Computed values

At the r²SCAN+SOC level, ordered Hf0.25Ti0.75O2 (P422) shows a volume of 10 Å3/atom.

According to PET-OMAD-S (machine-learned potential), ordered CaAl1.5Ga2.5 (P2) has a volume of 20 Å3/atom.

At the GGA-PBEsol level, PbSiP2 (P3m1) shows a volume of 26 Å3/atom.

According to HSE, AlNi12Si3 (P4/mmm) (+3% uniaxial strain along [001]) has a volume of 11 Å3/atom.

At the GGA-PBEsol level, AgCrF5 (Immm) (no spin) shows a volume of 14 Å3/atom.

According to rVV10, NbS2 (R-3m) has a volume of 20 Å3/atom.

At the HSE level, ZnBi2O4 (C2/m) shows a volume of 16 Å3/atom.

At the r²SCAN level, Ga2IrO6 (Pnnm) shows a volume of 11 Å3/atom.